Calculated properties

formula & symmetry & case & functional & remark & result \\
\hline
bare Cu(110) slab & - & surface Cu atom (bonded to 7 Cu, and to Si of the adsorbate; 0.1 Å above the adsorbate-free surface's top heavy atom; one of 2 alike) beside the adsorbed product of the step SiMe3(NMe2) → SiMe3* + NMe2*, surface concentration Γ = 0.93 nm⁻² & r2SCAN on r2SCAN+rVV10 geometries & the product may have lower forms & ground-state partial charge on Cu from Bader analysis 0.04 e; Bader charge of Cu with the core hole (hole charge included) 0.53 e; peak-to-peak variation of the initial-state copper 2p3/2 shift among like atoms 0.31 eV \\
hexagonal La2O3 & P-3m1 & Cu on La's site, charge 0, atom: Cu with 4 O at 1.84 to 1.90 Å and 2 La at 3.21 Å, part of the defect & r2SCAN & - & ground-state q_Bader(Cu) 1.17 e \\